According to DFT (r2SCAN), triclinic Pb4Cu4TeSSe4 (P-1, triclinic) (biaxially strained by -2.4% in the (100) plane) has a longest distance from Te to its first shell of neighbours of 2.671 Å and a strain normal to the (100) plane of 3.359 %. At the r2SCAN+D3(BJ) level, Zr2TaS5Te (Cm) (-1% biaxial strain in the (001) plane) shows a longest distance from Te to its first shell of neighbours of 2.892 Å and a strain normal to the (001) plane of 0.595 %. At the DFT (r2SCAN) level, orthorhombic GeBi2S2Te2 (Imm2, orthorhombic) shows a longest distance from Te to its first shell of neighbours of 3.528 Å. According to hybrid DFT (HSE06), orthorhombic Ge3Sn2SeTe4 (Imm2, orthorhombic) (biaxially strained by +2% in the (001) plane) has a longest distance from Te to its first shell of neighbours of 3.405 Å and a strain normal to the (001) plane of -1.392 %. At the hybrid DFT (HSE06) level, orthorhombic Ag2GeS2Te (Imm2, orthorhombic) shows a longest distance from Te to its first shell of neighbours of 2.850 Å. According to DFT (PBEsol), monoclinic Zn6SSe2Te3 (Pm, monoclinic) (biaxially strained by -3% in the (001) plane) has a longest distance from Te to its first shell of neighbours of 2.599 Å and a strain normal to the (001) plane of 2.009 %. At the r2SCAN+rVV10 level, SnTe (Pnma) (+0.5% uniaxial strain along [010]) shows a longest distance from Te to its first shell of neighbours of 2.994 Å and a mean transverse strain of -0.214 %. According to hybrid DFT (HSE06), Zn4HgSeTe4 (P1) (+1.6% biaxial strain in the (001) plane) has a longest distance from Te to its first shell of neighbours of 2.838 Å and a strain normal to the (001) plane of -1.464 %. At the hybrid DFT (HSE06) level, Sc2S2Te (Immm) (+1.5% biaxial strain in the (001) plane) shows a longest distance from Te to its first shell of neighbours of 2.914 Å and a strain normal to the (001) plane of -1.146 %. According to hybrid DFT (HSE06), orthorhombic SnPb2TeO4Br2 (Amm2, orthorhombic) (biaxially strained by +2.4% in the (100) plane) has a longest distance from Te to its first shell of neighbours of 1.995 Å and a strain normal to the (100) plane of -0.848 %. According to r2SCAN+D3(BJ), monoclinic Pt2S2SeTe (P21/m, monoclinic) has a longest distance from Te to its first shell of neighbours of 2.666 Å. At the DFT (r2SCAN) level, triclinic Cu3AgPb2Te6 (P1, triclinic) (-1.5% uniaxial strain parallel to [001]) shows a longest distance from Te to its first shell of neighbours of 2.977 Å and a mean transverse strain of 0.537 %. According to DFT (r2SCAN), orthorhombic BiSb3S3Te3 (Imm2, orthorhombic) (under 2 GPa) has a longest distance from Te to its first shell of neighbours of 3.428 Å and a change in volume of -4.105 %. According to DFT (r2SCAN), orthorhombic La2BiTe (Cmme, orthorhombic) has a longest distance from Te to its first shell of neighbours of 3.304 Å. According to r2SCAN+D3(BJ), monoclinic HfTaTeSSe2 (C2/m, monoclinic) (biaxially strained by -0.8% in the (010) plane) has a longest distance from Te to its first shell of neighbours of 2.813 Å and a strain normal to the (010) plane of 0.198 %. At the DFT (r2SCAN) level, orthorhombic Ti2Sb2TeSe (Imm2, orthorhombic) (under 1 GPa) shows a longest distance from Te to its first shell of neighbours of 2.970 Å and a change in volume of -1.233 %. At the hybrid DFT (HSE06) level, orthorhombic MgCdTe2 (Amm2, orthorhombic) (+3% uniaxial strain parallel to [010]) shows a longest distance from Te to its first shell of neighbours of 2.947 Å and a mean transverse strain of -0.843 %. At the hybrid DFT (HSE06) level, monoclinic CdHgZn2Te4 (Pm, monoclinic) (biaxially strained by -1.2% in the (001) plane) shows a longest distance from Te to its first shell of neighbours of 2.811 Å and a strain normal to the (001) plane of 1.061 %. At the rVV10 level, triclinic PdTe2Br6 (P-1, triclinic) shows a longest distance from Te to its first shell of neighbours of 2.618 Å. According to DFT (r2SCAN), monoclinic PbHgTe2 (C2/m, monoclinic) (biaxially strained by -0.8% in the (010) plane) has a longest distance from Te to its first shell of neighbours of 3.312 Å and a strain normal to the (010) plane of 1.175 %. At the hybrid DFT (HSE06) level, SbIn3S4Te2 (Cm) (-0.8% uniaxial strain along [001]) shows a longest distance from Te to its first shell of neighbours of 3.024 Å. At the hybrid DFT (HSE06) level, orthorhombic Ag2GeTe3 (Cmc21, orthorhombic) (biaxially strained by -3% in the (100) plane) shows a longest distance from Te to its first shell of neighbours of 2.807 Å and a strain normal to the (100) plane of 3.084 %. According to DFT (PBEsol), triclinic BiPTe2S4 (P1, triclinic) has a longest distance from Te to its first shell of neighbours of 2.750 Å. According to DFT (r2SCAN), orthorhombic BeZnSeTe (Pmm2, orthorhombic) (biaxially strained by -2% in the (010) plane) has a longest distance from Te to its first shell of neighbours of 2.567 Å and a strain normal to the (010) plane of 1.297 %.